{"formula": "RhNi5Co6", "sg": "Cmmm", "xc": "DFT-r2SCAN", "remark": "metallic, and in good metals electrons carry most of the heat", "ratio of bulk to shear moduli (K/G)": 2.95, "longitudinal wave speed cL [km/s]": 5.75, "shear sound velocity [km/s]": 2.78, "average speed of sound [km/s]": 3.12, "Debye temperature θD [K]": 418, "minimum phonon thermal conductivity [W m-1 K-1]": 1.3}